DFT results

We ran PBEsol on trigonal V<sub>5</sub>WC<sub>3</sub> (P3m1) and found that its D(E) averaged from about 0.2 eV below to about 0.2 eV above E<sub>F</sub> is 0.529 states/eV per atom, its modulus of rigidity (Hill average) is 132.6 GPa, its isotropic Young's modulus in the Voigt–Reuss–Hill (VRH) scheme is 338.3 GPa, its C11 is 494.9 GPa, its C12 is 133.3 GPa and its C13 is 133.9 GPa. When K2MgGeTe4 (I-42m) (on the lattice of K2MgSnTe4) is calculated with r2SCAN (remark: without LO-TO splitting), the maximum zone-center phonon frequency (no LO-TO splitting) is 256 cm⁻¹. We ran r²SCAN0 on orthorhombic CdZnGeO<sub>4</sub> (Pmc2<sub>1</sub>) and found that its computed lowest direct bandgap is 3.157 eV. We ran MACE-MPA-0 (machine-learned potential) on rhombohedral SrCO<sub>3</sub> (strontium carbonate) (R3m) (uniaxially strained by +2% along [1-100], zero transverse strain) and found that its softest optical mode frequency at q = 0 (negative if unstable) is 29.75 cm⁻¹. We ran r2SCAN on tetragonal BaCo<sub>2</sub>Sn<sub>2</sub> (I4/mmm) (at the lattice parameters of BaIr<sub>2</sub>Sn<sub>2</sub>) (remark: without LO-TO splitting) and found that its maximum zone-center phonon frequency (no LO-TO splitting) is 213 cm⁻¹. When hexagonal HfZr<sub>2</sub>RuN<sub>4</sub> (P-6m2) is calculated with LDA, the D(E) averaged from about 0.2 eV below to about 0.2 eV above E<sub>F</sub> is 0.534 states/eV per atom. We ran DD-RSH-CAM+SOC on ZrSnSSe3 (P3m1) (at 1.5 GPa) and found that its computed lowest direct bandgap is 1.664 eV. We ran MGGAC on trigonal ZrTiPtS<sub>6</sub> (P3m1) and found that its m<sub>e</sub>* is 1.02 m0.